monoclinic niobium(IV) chloride in C2/m, negative charge carriers (e⁻) | r²SCAN with spin–orbit coupling (remark: The undoped crystal's own electrons and holes change the coefficient by 10 μV/K or more up to 10¹⁸ per cm³ at 900 K, and the second set's often at heavier doping and lower temperature too. Those values hang on the gap, and on giving electrons and holes the same relaxation time. r2SCAN usually makes a gap too narrow. HSE06 gives these bands a gap of 2.02 eV) | Seebeck coefficient at 900 K (doping 1e+18 per cm³): -698 μV/K | Seebeck coefficient at 900 K (doping 1e+19 per cm³): -549 μV/K | Seebeck coefficient at 900 K (doping 1e+20 per cm³): -351 μV/K | Seebeck coefficient at 900 K (doping 1e+21 per cm³): -154 μV/K
rhombohedral Ca3O6Se in R-3, negative charge carriers (e⁻) | r²SCAN with spin–orbit coupling | Seebeck coefficient at 900 K (doping 1e+18 per cm³): -619 μV/K | Seebeck coefficient at 900 K (doping 1e+19 per cm³): -421 μV/K | Seebeck coefficient at 900 K (doping 1e+20 per cm³): -232 μV/K | Seebeck coefficient at 900 K (doping 1e+21 per cm³): -84 μV/K